{"formula": "wurtzite AlN", "sg": "P63mc, hexagonal", "case": "defect pair of S replacing N and S replacing N, charge-state-specific ground-state geometry", "xc": "HSE06", "remark": "its two charges lie on unlike sites or axes; not checked against measurements", "transition level above valence band (0/-1) [eV]": 5.48, "pressure coefficient of the transition level's height above the valence band (0/-1) [meV/GPa]": 22, "pressure coefficient of the transition level's depth below the conduction band (0/-1) [meV/GPa]": 22}
{"formula": "gaseous Si(NH2)3", "case": "name: triamidosilicon", "xc": "G0W0@ωB97X-D3(BJ)//ωB97X-D3(BJ)", "remark": "not checked against measurements", "binding energy of occupied level 1 (counted from the highest, with levels of like energy grouped) [eV]": 7.0, "binding energy of occupied level 2 (counted from the highest, with levels of like energy grouped) [eV]": 10.0, "binding energy of occupied level 3 (counted from the highest, with levels of like energy grouped) [eV]": 10.3, "binding energy of occupied level 4 (counted from the highest, with levels of like energy grouped) [eV]": 10.4, "binding energy of occupied level 5 (counted from the highest, with levels of like energy grouped) [eV]": 11.1, "binding energy of occupied level 6 (counted from the highest, with levels of like energy grouped) [eV]": 14.0}
{"formula": "P42/nmc-phase Hf0.5Zr0.5O2 whose cation sites are 6.25% Sr and whose O sites are 3.12% vacant, the vacancies compensating the dopant", "case": "epitaxial constraint: polar phase (111), biaxial strain +2%, orientation of lowest energy for this phase, 1 SQS, Hf15Zr15Sr2O62", "xc": "r²SCAN+rVV10", "remark": "this method missed its lab check; the tetragonal cell is distorted, and is tetragonal only on average", "energy relative to the polar Pca21 film [meV per formula unit]": -20.7}
{"formula": "interstitial Cl in non-crystalline In-Ga oxide of metal ratio In:Ga = 2:1", "case": "mean value over the sites", "xc": "HSE06 (relaxed in HSE06) + transition-state theory with r²SCAN prefactors", "remark": "a learned potential made the glass; not checked against measurements; a lower hop is often missed; one hop doesn't show how mobile it is", "log10 of the lowest-barrier hop's rate per second (charge -1, Cl moves to another place, at 100 °C)": -4.7, "log10 of the lowest-barrier hop's rate per second (charge -1, Cl moves to another place, at 250 °C)": 0.3, "log10 of the lowest-barrier hop's rate per second (charge -1, Cl moves to another place, at 400 °C)": 3.1}